When substitutional Sc at the Σ5(310)[001] symmetric tilt grain boundary in fcc Cu (1 Sc atom per 0.20 nm² of GB, loaded normal to the GB at 0 K, lateral dimensions fixed, 40-site bicrystal, minimum width 3.6 Å, GB spacing 12 Å, strain relative to the clean bicrystal length, tension positive) is calculated with RPBE, the normal stress at 18% strain is 14.0 GPa, the normal stress at 21% strain is 14.7 GPa and the normal stress at 22.5% strain is 14.9 GPa.